First-principles data

Task: estimate the HSE result for a Si vacancy with added 4 H near the interface of SiO2 on the polar faces of 4H-SiC (0.7 Å into the 4H-SiC from interface 1, the Si face, (0001), of 4H-SiC against SiO2) (remark: one site in one model; the defect moves or rebonds away from this site; includes a wider rearrangement of the stack; its depth differs with its charge; not checked against measurements).
Answer: binding energy of 4 H relative to free atoms (positive = bound), in charge state +1 before and after 9.95 eV